DFT results

(20-21)-oriented Al3Cu2Y surface (space group No. 191)
functional: r²SCAN
E_vac − E_F: 4.1 eV

W8Sb3As3Se16 (space group P3)
functional: r2SCAN+D4
E_f: -0.5 eV atom⁻¹

Nb3HfS6 (space group No. 182)
functional: r²SCAN
cell volume per atom: 19 A^3/atom

(001)-oriented Hg8Pd20Ta11 surface (space group No. 71)
functional: r2SCAN+rVV10
E_surf: 0.4 J/m2

Mn6LiGe6 (space group No. 191)
functional: r²SCAN
crystallographic density D_x: 6.93 g/cm³
signed distance to the hull of all other phases (positive above): 31 meV/atom
cohesive energy: 3.56 eV atom⁻¹
Fermi-level density of states: 0.26 per eV per atom

(101)-oriented MgZnAlO5B surface (space group No. 55)
functional: r²SCAN
E_surf: 1.3 J/m2

Al19Cu6Se32 (space group No. 81)
functional: r²SCAN
modulus of rigidity: 26 GPa
elastic modulus (E): 66 GPa

MoTa5Te4 (space group No. 65)
functional: r²SCAN
r2SCAN resistivity of a square wire of width 8 nm at room temperature: 50.2 uOhm cm

Zr2KN3 (space group No. 164)
functional: r²SCAN
crystallographic density D_x: 5.12 g/cm³
signed distance to the hull of all other phases (positive above): -128 meV/atom
cohesive energy: 5.98 eV atom⁻¹

Rb8H3S (space group No. 166)
functional: r2SCAN+rVV10
cell volume per atom: 47 A^3/atom

Ti3Pr2O8Cl2 (space group No. 60)
functional: r²SCAN
crystallographic density D_x: 4.74 g/cm³
signed distance to the hull of all other phases (positive above): -10 meV/atom

Li2CdSiTe4 (space group I-4)
functional: HSE06+D3
magnetic moment: 0.0 μB per atom

(0001)-oriented Th2CsAs2P surface (space group No. 164)
functional: r2SCAN+rVV10
E_surf: 0.5 J/m2

ReNbTa4La3Rb3O21 (space group No. 1)
functional: r2SCANh
crystallographic density D_x: 6.66 g/cm³

Cd15ZnSe16S16 (space group R3)
functional: r²SCAN
theoretical bandgap: 1.3 eV

CuPr2Ge6H4 (space group No. 12)
functional: r²SCAN
remark: 4f moments left out
magnetic moment: 0.0 μB per atom